Simulation summary

We ran HSE06 on a Sn atom occupying a Hf lattice site in monoclinic HfO<sub>2</sub> (M<sub>tot</sub> = 0 μ_B at q = 0, M<sub>tot</sub> = 1 μ_B at q = -1) (remark: one charge is never the lowest (negative U); the host also self-traps holes; such energies were too low in their lab check) and found that its vertical emission energy if radiative (hole capture at charge -1) is 3.43 eV.